DFT results

We ran transition-state theory on RPBE with r²SCAN+rVV10's prefactor on an isolated Ni adatom at the B-type step (triangular microfacet) on Ir(111) (remark: the same calculation in r2SCAN+rVV10 missed its lab check on barriers) and found that its ledge-diffusion hop rate per path along the step bottom at 25 °C is 1000 s⁻¹, its ledge-diffusion hop rate per path along the step bottom at 100 °C is 72000 s⁻¹, its ledge-diffusion hop rate per path along the step bottom at 250 °C is 9.1e+06 s⁻¹ and its ledge-diffusion hop rate per path along the step bottom at 400 °C is 1.3e+08 s⁻¹.